r2SCAN0 predicts that Al5Ga3N4P4 (space group P1) (remark: doubtful: it includes the strain energy of another functional's geometry) has an energy relative to the composition-weighted average of Ga2NP and Al2NP in their Cm forms of 39.34 meV atom⁻¹.